Computed values

Ca2NiPt2 [Immm]
functional: r²SCAN
EFG tensor eigenvalue V_zz for Pt: -29.4 ×10²¹ V/m²
EFG asymmetry parameter η at the Pt site: 0.84

barium silver silicide Ba2AgSi [R3m]
functional: r2SCAN+rVV10
Drude plasma frequency: 0.76 eV
square root of the mean-square Fermi velocity: 2.19 ×10⁵ m/s
ρ·λ: 212 ×10⁻¹⁶ Ω m²
minimum unscreened plasma frequency: 0.31 eV
largest principal value of ω_p: 0.91 eV
ρ_0λ along the best axis: 153 ×10⁻¹⁶ Ω m²

La6RuIr2Pt [R3]
functional: r²SCAN
EFG tensor eigenvalue V_zz for Pt: -13.7 ×10²¹ V/m²
EFG asymmetry parameter η at the Pt site: 0.00

Ba2AuScO4 [P4/mmm], 197Au Mössbauer spectrum
functional: r²SCAN
gold quadrupole splitting Δ: -5.65 mm/s
EFG tensor eigenvalue V_zz for Au: -53.3 ×10²¹ V/m²
EFG asymmetry parameter η at the Au site: 0.00

amorphous Fe0.72Nb0.11Si0.09B0.08
functional: r²SCAN
remark: a learned potential made the glass; the density missed its lab check
Young's modulus: 136.796 GPa
mean coordination by solid-angle shells: 12.216
mean bond length by solid-angle shells: 2.578 Å

HfTi4In5 intermetallic [P4/mmm]
functional: r2SCAN+SOC
Hf orbital magnetic moment (spin quantization axis along b): -0.021 μB

EuGe2-type BaSi2
functional: HSE06+SOC
300 K conductivity-to-relaxation-time ratio (undoped): 230 ×10¹⁸ per Ω m s
600 K conductivity-to-relaxation-time ratio (undoped): 230 ×10¹⁸ per Ω m s
900 K conductivity-to-relaxation-time ratio (undoped): 240 ×10¹⁸ per Ω m s

orthorhombic-I HfO2, Ta_{Hf} defect, growth conditions most conducive to defect formation
functional: r2SCAN with HSE06 band edges
E_form (E_F at midgap): -0.92 eV